Relaxed structures from a DFT study of interstitial Si near the interface of SiO2 on Si(001) (model 3)

They can include metastable forms and reference structures, such as a clean host or a free molecule. Learned potentials proposed many of the starting structures, and made any amorphous part.

A periodic cell (H6O69Si134), relaxed in r2SCAN:
209
Lattice="10.8886 0 0 0 10.8886 0 0.5359 0.1607 30.0152" pbc="T T T"
O 2.807 8.209 0.141
O 8.318 2.722 0.237
Si 4.383 4.125 0.63
Si 1.649 7.12 0.595
Si 3.929 9.331 0.614
Si 1.28 1.305 0.709
Si 9.134 9.114 0.736
Si 7.244 1.582 0.762
Si 9.43 3.793 0.825
Si 7.444 7.396 0.759
Si 2.806 5.429 1.843
Si 5.57 8.227 1.936
Si 2.828 0.054 1.956
Si 5.668 2.791 2.044
Si 8.317 5.538 1.958
Si 0.084 8.226 1.961
Si 8.292 10.862 2.086
Si 0.04 2.638 2.17
Si 4.221 1.406 3.319
Si 1.479 4.108 3.32
Si 4.211 6.782 3.254
Si 1.45 9.591 3.335
Si 6.973 4.185 3.387
Si 9.707 6.81 3.37
Si 6.833 9.586 3.402
Si 9.621 1.286 3.508
Si 2.843 8.175 4.626
Si 2.851 2.758 4.687
Si 8.28 2.759 4.746
Si 0.153 5.455 4.733
Si 5.549 5.49 4.713
Si 8.272 8.189 4.685
Si 5.524 0.063 4.757
Si 0.137 10.869 4.807
Si 1.492 1.399 6.084
Si 6.907 1.416 6.102
Si 4.202 4.117 6.071
Si 9.664 4.098 6.089
Si 1.512 6.84 6.059
Si 6.919 6.844 6.074
Si 4.164 9.54 6.053
Si 9.625 9.518 6.106
Si 5.557 2.772 7.449
Si 2.853 5.483 7.441
Si 8.287 5.466 7.423
Si 5.547 8.207 7.426
Si 11.012 8.167 7.435
Si 2.823 10.901 7.432
Si 8.278 10.923 7.444
Si 11.011 2.742 7.452
Si 4.181 1.396 8.764
Si 9.649 1.38 8.823
Si 1.475 4.119 8.791
Si 6.939 4.118 8.809
Si 4.211 6.845 8.818
Si 9.656 6.81 8.791
Si 1.466 9.539 8.806
Si 6.901 9.57 8.794
Si 5.525 0.06 10.128
Si 2.833 2.751 10.13
Si 8.278 8.181 10.114
Si 8.296 2.759 10.185
Si 5.587 5.482 10.167
Si 11.013 5.465 10.168
Si 2.831 8.198 10.188
Si 11.005 10.891 10.18
Si 1.506 1.378 11.505
Si 6.859 1.418 11.497
Si 4.185 4.122 11.481
Si 6.958 6.844 11.53
Si 9.606 9.517 11.504
Si 4.187 9.609 11.52
Si 9.677 4.119 11.558
Si 1.476 6.81 11.555
Si 5.581 8.251 12.818
Si 8.176 10.873 12.788
Si 11.065 2.726 12.867
Si 5.506 2.795 12.873
Si 2.884 5.455 12.904
Si 8.303 5.475 12.928
Si 10.941 8.135 12.888
Si 2.843 10.952 12.938
Si 9.563 1.344 14.03
Si 6.863 4.15 14.234
Si 4.264 6.917 14.186
Si 1.415 9.524 14.181
Si 4.252 1.417 14.327
Si 1.623 3.985 14.272
Si 6.904 9.539 14.269
Si 9.645 6.788 14.391
Si 8.309 2.75 15.423
Si 10.845 10.874 15.415
Si 2.832 8.227 15.502
Si 0.304 5.38 15.574
Si 5.767 5.79 15.609
Si 8.277 8.232 15.696
Si 5.608 10.934 15.668
Si 3.178 2.924 15.785
O 0.806 1.237 16.052
Si 8.982 4.681 16.557
Si 7.267 1.242 16.907
Si 4.246 4.684 16.875
Si 1.817 6.639 16.889
Si 4.021 9.666 16.88
Si 9.406 9.843 16.945
O 2.639 2.321 17.274
Si 6.929 7.109 17.263
O 8.361 0.131 17.441
Si 1.042 2.033 17.427
O 3.018 5.651 17.424
Si 10.83 4.057 17.637
H 3.077 10.582 17.582
O 6.742 2.083 18.204
O 5.07 4.154 18.181
O 1.052 7.321 18.156
O 9.986 9.113 18.301
Si 5.381 8.539 18.37
O 0.522 1.061 18.62
H 0.569 4.835 18.727
Si 6.325 3.47 18.924
O 7.607 4.473 19.041
O 9.556 6.569 19.041
Si 10.633 7.784 18.983
Si 7.993 6.075 19.182
O 6.007 9.811 19.234
O 4.735 7.536 19.517
Si 11 1.178 20.185
O 5.824 3.133 20.405
O 9.394 1.095 20.465
O 11.135 8.183 20.469
O 0.661 2.608 20.673
Si 5.686 10.381 20.721
O 4.707 0.774 20.772
O 7.725 6.378 20.774
O 0.788 10.791 20.921
O 3.247 2.906 21.035
Si 4.55 7.667 21.127
Si 4.725 2.32 21.252
O 1.618 4.955 21.387
O 7.089 10.844 21.353
O 3.026 7.272 21.502
O 4.945 9.188 21.543
Si 11.002 9.43 21.49
Si 8.641 0.221 21.623
Si 1.783 3.337 21.578
O 9.415 9.69 21.72
O 5.485 6.654 21.96
Si 6.985 6.116 22.194
Si 2.348 6.056 22.325
O 6.98 4.551 22.64
O 5.221 2.502 22.785
O 0.831 9.112 22.89
O 8.762 0.997 23.028
O 1.494 2.837 23.082
O 3.497 5.224 23.105
O 7.633 6.969 23.411
O 1.358 6.627 23.461
Si 6.213 3.491 23.608
H 1.947 3.244 23.828
Si 0.657 7.97 24.016
O 9.999 7.642 24.226
Si 8.114 1.21 24.487
O 7.227 2.563 24.455
Si 3.932 5.115 24.649
O 5.345 4.347 24.677
Si 8.552 7.191 24.722
O 7.218 10.794 24.895
O 2.747 4.22 25.311
O 4.061 6.577 25.314
O 1.287 8.467 25.401
O 9.343 1.426 25.514
O 8.666 5.788 25.538
O 7.991 8.372 25.689
O 5.466 8.826 25.701
H 2.747 10.514 25.747
Si 6.907 9.56 25.911
O 0.761 2.704 26.156
Si 4.57 7.662 26.408
Si 2.124 9.382 26.442
Si 10.166 2.23 26.641
Si 2.039 3.577 26.613
O 9.351 3.593 26.994
Si 8.959 5.17 27.006
O 3.284 8.405 27.058
O 3.122 2.619 27.328
O 5.292 4.157 27.422
O 6.936 10.198 27.407
O 5.434 6.834 27.512
O 1.643 4.791 27.595
O 1.131 9.961 27.584
O 5.374 1.451 27.733
O 10.185 6.022 27.672
O 10.37 1.185 27.869
O 7.613 5.337 27.879
Si 4.569 2.823 28.012
Si 6.024 5.445 28.107
Si 6.155 0.236 28.481
Si 0.578 5.538 28.549
Si 11.032 10.767 28.58
O 9.915 9.743 29.171
O 1.365 6.747 29.279
H 7.688 7.323 29.341
O 5.102 10.191 29.287
O 7.214 0.934 29.475
O 4.406 3.116 29.598
O 10.906 4.463 29.609
H 2.323 2.396 29.713
O 5.735 5.377 29.707
O 0.939 0.345 29.904

A periodic cell (H6O69Si134, charge -2), relaxed in r2SCAN:
209
Lattice="10.8886 0 0 0 10.8886 0 0.5359 0.1607 30.0152" pbc="T T T"
O 2.822 8.2 0.108
O 8.339 2.719 0.222
Si 1.667 7.119 0.595
Si 3.932 9.322 0.614
Si 1.286 1.301 0.727
Si 4.394 4.105 0.682
Si 9.143 9.089 0.731
Si 7.265 1.591 0.779
Si 9.45 3.776 0.843
Si 7.464 7.379 0.753
Si 2.812 5.424 1.833
Si 2.842 0.039 1.945
Si 8.344 5.526 1.94
Si 0.1 8.217 1.943
Si 5.586 8.22 1.908
Si 5.698 2.776 2.06
Si 8.315 10.849 2.057
Si 0.06 2.631 2.179
Si 4.232 6.771 3.222
Si 4.247 1.382 3.302
Si 1.504 4.099 3.308
Si 9.738 6.793 3.34
Si 1.472 9.567 3.313
Si 7.012 4.173 3.374
Si 6.86 9.574 3.368
Si 9.642 1.259 3.488
Si 2.883 2.745 4.641
Si 2.872 8.154 4.583
Si 8.31 8.179 4.62
Si 5.553 0.041 4.722
Si 8.313 2.738 4.709
Si 0.18 5.442 4.702
Si 5.575 5.476 4.661
Si 0.165 10.846 4.763
Si 1.527 1.377 6.017
Si 4.239 4.098 6.016
Si 9.7 4.072 6.041
Si 1.548 6.821 6.019
Si 6.962 6.827 5.988
Si 4.196 9.511 6.003
Si 6.942 1.393 6.06
Si 9.662 9.493 6.055
Si 8.316 5.457 7.329
Si 5.596 8.167 7.338
Si 0.167 2.708 7.378
Si 5.591 2.756 7.386
Si 2.894 5.456 7.377
Si 0.164 8.152 7.378
Si 2.853 10.882 7.353
Si 8.32 10.896 7.382
Si 4.217 1.361 8.679
Si 1.526 4.072 8.709
Si 6.974 4.124 8.719
Si 4.267 6.818 8.732
Si 9.681 6.786 8.698
Si 1.515 9.53 8.739
Si 6.953 9.509 8.701
Si 9.693 1.36 8.751
Si 11.054 5.437 10.026
Si 8.318 8.134 10.05
Si 5.573 10.885 9.992
Si 2.885 2.71 10.056
Si 8.344 2.777 10.066
Si 5.626 5.461 10.101
Si 2.911 8.186 10.082
Si 11.039 10.863 10.113
Si 6.91 1.38 11.291
Si 1.554 1.344 11.433
Si 4.25 4.067 11.413
Si 9.72 4.137 11.448
Si 1.522 6.787 11.361
Si 9.674 9.453 11.428
Si 4.288 9.564 11.442
Si 6.999 6.799 11.486
Si 8.239 10.909 12.595
Si 5.585 2.657 12.739
Si 0.227 2.761 12.737
Si 2.897 5.458 12.719
Si 10.972 7.977 12.765
Si 5.677 8.232 12.803
Si 2.91 10.884 12.827
Si 8.331 5.424 12.883
Si 9.631 1.365 13.864
Si 4.24 6.864 14.041
Si 1.492 9.404 13.975
Si 6.925 3.961 14.118
Si 1.601 4.095 14.133
Si 4.266 1.379 14.232
Si 7.024 9.65 14.16
Si 9.538 6.75 14.466
Si 10.669 10.55 15.018
Si 8.987 8.919 15.229
Si 5.674 5.524 15.305
Si 8.354 2.568 15.407
Si 2.793 8.102 15.415
Si 3.01 2.852 15.607
Si 11.09 5.323 15.564
Si 5.618 10.908 15.619
Si 7.681 6.192 16.157
O 11.071 0.255 16.502
O 2.112 2.018 16.726
Si 10.036 3.545 16.684
Si 4.016 9.563 16.74
Si 4.206 4.536 16.799
Si 1.777 6.511 16.848
Si 7.268 1.135 16.962
Si 0.567 1.699 17.137
O 3.016 5.547 17.351
H 3.083 10.508 17.417
Si 8.65 9.261 17.496
O 8.187 10.843 17.676
H 9.571 3.899 18.045
Si 7.161 7.552 17.977
O 5.056 4.097 18.132
O 6.85 2.164 18.173
O 1.116 7.176 18.196
O 9.998 8.927 18.393
Si 5.194 8.612 18.491
O 0.471 1.397 18.723
Si 6.325 3.496 18.928
Si 10.713 7.619 19.052
O 7.509 4.582 19.214
O 9.713 6.335 19.186
O 5.612 9.994 19.314
Si 8.11 6.093 19.5
O 4.416 7.67 19.602
Si 10.931 1.271 20.246
O 5.764 3.036 20.374
O 9.322 1.141 20.509
O 11.213 8.127 20.519
Si 5.553 10.417 20.863
O 0.713 10.804 20.868
O 0.555 2.619 20.954
O 4.557 0.772 21.078
O 3.191 2.986 21.054
O 8.052 6.301 21.129
Si 4.508 7.672 21.212
Si 4.65 2.366 21.314
O 7.028 10.855 21.34
Si 10.968 9.427 21.448
Si 8.587 0.2 21.61
O 1.568 4.981 21.563
O 9.363 9.663 21.629
Si 1.754 3.358 21.715
O 3.022 7.306 21.726
O 4.99 9.145 21.712
O 5.548 6.582 21.806
Si 7.003 6.107 22.328
Si 2.316 6.076 22.483
O 5.138 2.616 22.841
O 6.986 4.544 22.767
O 0.748 9.149 22.896
O 8.731 0.909 23.057
O 1.622 2.832 23.235
O 3.504 5.25 23.219
O 1.317 6.664 23.604
O 7.425 7 23.619
Si 6.188 3.49 23.695
H 2.114 3.259 23.944
Si 0.566 8.026 24.038
O 9.895 7.686 24.185
Si 8.098 1.16 24.51
O 7.178 2.491 24.485
O 5.363 4.351 24.793
Si 3.946 5.109 24.754
Si 8.503 7.206 24.806
O 7.217 10.742 24.935
O 2.766 4.189 25.383
O 4.057 6.573 25.406
O 1.148 8.557 25.438
O 9.331 1.421 25.525
O 8.709 5.786 25.567
H 2.736 10.512 25.707
O 7.999 8.358 25.836
O 5.462 8.822 25.786
Si 6.907 9.547 25.993
O 0.737 2.694 26.202
Si 2.081 9.423 26.44
Si 4.54 7.677 26.486
Si 10.136 2.224 26.669
Si 2.015 3.561 26.667
O 9.318 3.585 27.014
Si 8.942 5.164 27.043
O 3.222 8.424 27.054
O 3.085 2.602 27.397
O 5.218 4.188 27.47
O 6.945 10.229 27.457
O 1.619 4.808 27.596
O 5.38 6.861 27.615
O 1.151 10.051 27.599
O 5.367 1.475 27.736
O 10.152 6.011 27.735
O 10.316 1.186 27.899
O 7.564 5.338 27.854
Si 4.542 2.827 28.059
Si 5.989 5.454 28.159
Si 6.14 0.267 28.512
Si 0.57 5.538 28.583
Si 11.012 10.783 28.611
O 9.925 9.712 29.155
O 1.368 6.752 29.277
H 7.71 7.3 29.334
O 5.079 10.211 29.281
O 7.195 0.97 29.49
O 4.41 3.097 29.645
O 10.942 4.434 29.625
H 2.321 2.365 29.705
O 5.763 5.351 29.757
O 0.893 0.362 29.942

A periodic cell (H6O69Si134, charge +2, net moment 2 μB), relaxed in r2SCAN:
209
Lattice="10.8886 0 0 0 10.8886 0 0.5359 0.1607 30.0152" pbc="T T T"
O 8.329 2.687 0.247
O 2.803 8.178 0.152
Si 4.371 4.088 0.62
Si 1.648 7.087 0.583
Si 3.924 9.302 0.604
Si 1.265 1.252 0.691
Si 7.241 1.556 0.746
Si 7.431 7.344 0.722
Si 9.113 9.069 0.693
Si 9.451 3.753 0.816
Si 2.801 5.394 1.85
Si 8.312 5.497 1.941
Si 0.064 8.19 1.948
Si 5.57 8.182 1.92
Si 2.817 0.015 1.957
Si 5.655 2.747 2.044
Si 8.288 10.814 2.07
Si 0.058 2.597 2.173
Si 4.208 6.744 3.231
Si 4.216 1.358 3.309
Si 1.48 4.07 3.314
Si 1.439 9.542 3.31
Si 6.972 4.138 3.359
Si 9.698 6.766 3.351
Si 6.83 9.538 3.381
Si 9.62 1.239 3.476
Si 2.834 8.126 4.615
Si 2.846 2.711 4.682
Si 8.276 2.707 4.732
Si 0.145 5.41 4.724
Si 5.543 5.442 4.691
Si 8.262 8.139 4.675
Si 5.519 10.899 4.747
Si 0.127 10.813 4.792
Si 4.203 4.07 6.046
Si 1.507 6.788 6.042
Si 6.906 6.784 6.045
Si 4.157 9.484 6.031
Si 1.484 1.341 6.056
Si 6.906 1.36 6.081
Si 9.662 4.041 6.065
Si 9.618 9.464 6.083
Si 5.554 2.722 7.43
Si 11.004 2.675 7.435
Si 2.848 5.426 7.426
Si 8.275 5.405 7.393
Si 5.529 8.135 7.403
Si 11.007 8.116 7.418
Si 2.817 10.847 7.411
Si 8.271 10.863 7.43
Si 4.182 1.338 8.73
Si 9.642 6.745 8.745
Si 6.893 9.486 8.749
Si 9.64 1.319 8.806
Si 1.485 4.04 8.758
Si 6.935 4.064 8.786
Si 4.194 6.786 8.809
Si 1.454 9.495 8.78
Si 2.842 2.679 10.116
Si 10.992 5.378 10.099
Si 8.272 8.107 10.078
Si 5.521 10.861 10.071
Si 8.277 2.692 10.165
Si 5.584 5.421 10.153
Si 2.804 8.152 10.167
Si 11.003 10.841 10.172
Si 6.857 1.3 11.443
Si 1.51 1.321 11.502
Si 4.212 4.034 11.464
Si 9.688 4.036 11.514
Si 1.426 6.723 11.474
Si 6.96 6.785 11.507
Si 9.594 9.444 11.464
Si 4.168 9.57 11.482
Si 5.491 2.613 12.836
Si 2.848 5.396 12.795
Si 10.897 8.04 12.83
Si 5.579 8.225 12.761
Si 8.207 10.812 12.766
Si 11.075 2.679 12.865
Si 8.302 5.372 12.873
Si 2.831 10.884 12.942
Si 9.609 1.253 14.037
Si 4.193 6.879 14.022
Si 6.914 3.935 14.127
Si 1.404 9.379 14.114
Si 1.592 4.035 14.232
Si 6.826 9.574 14.228
Si 4.178 1.381 14.378
Si 9.62 6.663 14.41
Si 5.702 5.615 15.241
Si 10.889 10.715 15.386
Si 8.391 2.632 15.465
Si 2.834 8.132 15.462
Si 11.165 5.351 15.645
Si 8.196 8.296 15.631
Si 5.602 10.954 15.706
Si 3.086 2.982 15.779
O 1.068 0.846 16.099
Si 7.811 5.933 16.101
Si 10.098 3.609 16.759
Si 4.342 4.65 16.831
Si 4.027 9.6 16.81
Si 1.881 6.559 16.907
Si 7.327 1.194 16.975
Si 9.438 9.762 16.977
Si 0.831 1.975 17.245
O 2.342 2.598 17.236
O 3.158 5.647 17.393
O 8.387 10.922 17.492
H 3.084 10.477 17.56
Si 7.227 7.428 17.769
H 9.611 3.969 18.105
O 5.252 4.171 18.081
O 6.924 2.133 18.248
O 1.22 7.248 18.224
O 10.052 8.937 18.244
Si 5.343 8.659 18.449
O 0.343 1.179 18.566
Si 6.442 3.515 18.954
Si 10.79 7.703 19.031
O 7.658 4.594 19.141
O 9.802 6.405 19.141
O 5.846 10 19.246
Si 8.232 6.093 19.469
O 4.74 7.613 19.55
Si 10.964 1.308 20.162
O 5.848 3.156 20.389
O 9.375 1.249 20.522
O 11.224 8.255 20.477
O 0.701 2.722 20.588
Si 5.651 10.483 20.791
O 4.643 0.843 20.885
O 0.768 10.896 20.853
O 3.275 3.053 21.003
O 8.039 6.357 21.051
Si 4.621 7.706 21.178
Si 4.717 2.413 21.273
O 7.085 10.953 21.324
O 1.63 5.065 21.385
Si 1.793 3.442 21.534
Si 11.011 9.532 21.456
Si 8.637 0.302 21.628
O 3.102 7.341 21.563
O 5.033 9.219 21.603
O 9.409 9.764 21.616
O 5.605 6.645 21.877
Si 7.063 6.128 22.333
Si 2.368 6.134 22.352
O 7.031 4.562 22.747
O 5.205 2.593 22.802
O 0.793 9.229 22.883
O 1.485 2.896 23.017
O 8.756 0.989 23.076
O 3.506 5.283 23.13
O 1.366 6.735 23.456
O 7.552 7.019 23.583
Si 6.212 3.51 23.678
H 1.936 3.265 23.783
Si 0.641 8.069 24.001
O 9.984 7.714 24.21
Si 8.087 1.186 24.527
O 7.183 2.529 24.512
O 5.34 4.378 24.73
Si 3.913 5.122 24.677
Si 8.585 7.231 24.808
O 7.204 10.755 24.907
O 2.729 4.189 25.288
O 4.011 6.57 25.372
O 1.272 8.564 25.388
O 9.298 1.4 25.574
O 8.754 5.807 25.574
O 5.488 8.781 25.719
O 8.041 8.384 25.814
H 2.769 10.577 25.782
Si 6.911 9.539 25.946
O 0.731 2.672 26.134
Si 4.55 7.662 26.438
Si 2.132 9.435 26.445
Si 2.003 3.557 26.584
Si 10.147 2.219 26.664
O 9.357 3.591 27.036
Si 8.953 5.164 27.041
O 3.276 8.443 27.066
O 3.072 2.609 27.336
O 5.233 4.155 27.439
O 6.912 10.2 27.43
O 1.59 4.785 27.542
O 5.387 6.834 27.567
O 1.146 9.987 27.61
O 5.334 1.447 27.739
O 10.133 6.019 27.783
O 10.367 1.196 27.913
O 7.569 5.316 27.853
Si 4.519 2.813 28.011
Si 5.989 5.433 28.111
Si 6.122 0.239 28.478
Si 0.572 5.508 28.554
Si 11.013 10.755 28.588
O 9.891 9.707 29.141
O 1.386 6.707 29.273
H 7.667 7.269 29.309
O 5.079 10.191 29.298
O 7.188 0.935 29.47
O 4.359 3.092 29.608
O 10.964 4.413 29.634
H 2.298 2.303 29.658
O 5.737 5.339 29.724
O 0.871 0.288 29.965

A periodic cell (H6O69Si134, charge -2), relaxed in r2SCAN:
209
Lattice="10.8886 0 0 0 10.8886 0 0.5359 0.1607 30.0152" pbc="T T T"
O 2.8 8.217 0.166
O 8.284 2.725 0.277
Si 1.286 1.28 0.725
Si 4.389 4.071 0.679
Si 1.664 7.122 0.663
Si 3.919 9.332 0.669
Si 7.238 1.57 0.834
Si 7.442 7.392 0.822
Si 9.146 9.08 0.792
Si 9.385 3.781 0.923
Si 2.814 5.411 1.862
Si 2.82 0.052 2
Si 8.288 5.533 2.026
Si 0.082 8.21 2.019
Si 5.561 8.233 1.969
Si 5.65 2.755 2.107
Si 8.303 10.845 2.115
Si 10.913 2.598 2.188
Si 1.463 4.092 3.322
Si 4.197 6.785 3.276
Si 4.197 1.396 3.375
Si 6.937 4.187 3.435
Si 9.691 6.806 3.418
Si 1.434 9.595 3.376
Si 6.824 9.592 3.429
Si 9.604 1.277 3.549
Si 2.833 8.177 4.632
Si 2.825 2.769 4.697
Si 0.145 5.44 4.736
Si 5.52 5.505 4.734
Si 8.258 8.198 4.689
Si 5.512 0.061 4.778
Si 8.264 2.766 4.754
Si 0.12 10.871 4.832
Si 1.467 1.418 6.094
Si 6.887 1.431 6.108
Si 4.168 4.136 6.075
Si 9.648 4.103 6.093
Si 1.494 6.843 6.054
Si 6.9 6.866 6.076
Si 4.146 9.542 6.062
Si 9.595 9.527 6.113
Si 8.255 0.053 7.428
Si 5.527 2.795 7.423
Si 10.989 2.763 7.45
Si 2.831 5.502 7.43
Si 8.266 5.483 7.394
Si 5.533 8.224 7.418
Si 10.989 8.177 7.403
Si 2.806 10.921 7.406
Si 4.153 1.425 8.737
Si 9.606 1.415 8.804
Si 1.46 4.142 8.781
Si 6.905 4.147 8.771
Si 9.624 6.835 8.755
Si 4.186 6.87 8.797
Si 1.434 9.569 8.759
Si 6.876 9.599 8.78
Si 5.494 0.099 10.084
Si 2.826 2.779 10.105
Si 8.24 2.793 10.137
Si 5.559 5.504 10.123
Si 10.978 5.494 10.104
Si 2.807 8.248 10.117
Si 8.26 8.212 10.065
Si 10.98 10.93 10.117
Si 9.588 9.569 11.436
Si 1.472 1.413 11.454
Si 6.802 1.462 11.467
Si 4.189 4.138 11.467
Si 9.633 4.152 11.478
Si 1.449 6.861 11.451
Si 6.922 6.881 11.465
Si 4.137 9.669 11.462
Si 5.534 8.301 12.715
Si 8.152 10.923 12.696
Si 11.007 2.768 12.772
Si 2.833 5.507 12.777
Si 8.288 5.526 12.825
Si 10.962 8.22 12.768
Si 2.812 0.121 12.886
Si 5.475 2.806 12.903
Si 9.52 1.391 13.965
Si 4.182 6.971 14.048
Si 1.518 4.105 14.134
Si 1.399 9.584 14.128
Si 6.843 9.618 14.147
Si 6.904 4.192 14.183
Si 9.656 6.892 14.193
Si 4.114 1.483 14.367
Si 10.795 10.905 15.334
Si 8.315 2.775 15.42
Si 11.065 5.476 15.448
Si 5.653 5.774 15.39
Si 2.797 8.257 15.44
Si 8.256 8.29 15.472
Si 5.55 10.968 15.601
Si 2.926 3.057 15.737
O 0.753 1.21 16.089
Si 7.221 1.247 16.835
Si 9.847 3.968 16.762
Si 4.177 4.715 16.753
Si 1.752 6.636 16.771
Si 4.136 9.549 16.844
Si 9.345 9.844 16.822
Si 6.997 6.956 16.899
O 2.131 2.836 17.229
Si 0.598 2.279 17.296
O 2.994 5.713 17.337
O 8.301 0.118 17.366
H 3.281 10.397 17.735
O 5.06 4.181 18.035
Si 8.502 5.472 18.035
O 0.993 7.256 18.08
O 6.711 2.087 18.166
O 9.977 9.122 18.167
Si 5.568 8.345 18.257
O 11.135 1.397 18.608
O 9.398 6.606 18.818
Si 10.546 7.751 18.83
Si 6.232 3.467 18.852
O 7.532 4.504 19.082
O 6.168 9.621 19.157
O 4.886 7.355 19.389
H 9.837 4.484 19.971
Si 10.905 1.168 20.177
O 5.672 3.166 20.322
O 10.994 8.073 20.355
O 9.321 1.025 20.509
O 4.803 0.667 20.569
Si 5.746 10.24 20.601
O 0.706 10.666 20.674
O 0.636 2.444 20.925
Si 8.663 4.12 20.884
Si 4.732 7.497 20.996
O 3.229 2.648 21.15
Si 4.756 2.165 21.194
O 3.237 7.025 21.408
O 4.954 9.06 21.395
Si 10.945 9.338 21.352
O 7.067 10.716 21.376
O 1.716 4.782 21.516
O 8.308 5.665 21.482
Si 8.603 0.14 21.666
Si 1.816 3.163 21.739
O 9.393 9.618 21.726
O 5.834 6.602 21.75
Si 2.491 5.939 22.338
Si 7.102 5.957 22.51
O 5.349 2.24 22.7
O 0.836 9.03 22.728
O 8.726 0.883 23.088
O 6.669 4.551 23.173
O 3.64 5.172 23.187
O 1.603 2.728 23.276
O 1.499 6.63 23.407
O 7.57 6.986 23.675
Si 6.047 3.21 23.795
Si 0.72 7.949 23.923
H 1.824 3.319 24.003
O 10.077 7.569 24.229
Si 8.132 1.078 24.568
O 7.137 2.348 24.608
Si 3.892 4.942 24.759
O 4.944 3.728 24.865
Si 8.659 7.147 24.858
O 7.324 10.619 24.991
O 1.373 8.545 25.26
O 2.497 4.394 25.389
O 4.338 6.348 25.405
O 9.388 1.387 25.537
O 8.795 5.702 25.592
O 5.593 8.679 25.799
O 8.165 8.294 25.906
H 2.9 10.467 25.871
Si 7.014 9.437 26.058
O 0.779 2.655 26.273
Si 2.193 9.311 26.432
Si 4.669 7.523 26.479
Si 10.181 2.154 26.713
Si 2.034 3.568 26.709
O 3.298 8.23 26.982
O 9.362 3.511 27.084
Si 9.047 5.107 27.077
O 3.247 2.647 27.223
O 5.454 4.13 27.477
O 6.972 10.138 27.517
O 1.158 9.844 27.562
O 5.424 1.419 27.744
O 10.304 5.956 27.669
O 5.483 6.796 27.677
O 1.714 4.664 27.833
O 10.381 1.064 27.891
O 7.718 5.359 27.95
Si 4.652 2.815 28.007
Si 6.133 5.41 28.224
Si 6.164 0.211 28.548
Si 11.087 10.66 28.597
Si 0.618 5.508 28.667
O 9.975 9.656 29.21
O 1.385 6.754 29.333
O 5.071 10.194 29.32
H 7.689 7.325 29.401
O 7.205 0.923 29.54
O 4.409 3.114 29.58
H 2.32 2.388 29.732
O 10.848 4.502 29.717
O 5.843 5.295 29.81
O 1.037 0.279 29.87
